First-principles data

| compound | symmetry | theory | bulk modulus [GPa] |
|---|---|---|---|
| Cu2HgSiTe2Se2 | C2 | r2SCAN+rVV10 | 63 |
| V5O9 | P1, no. 1 | r2SCAN+U | 182 |
| VFeSb | F-43m, no. 216 | r²SCAN | 66 |
| Cu3MgFe2O8 | R-3m, no. 166 | r²SCAN | 190 |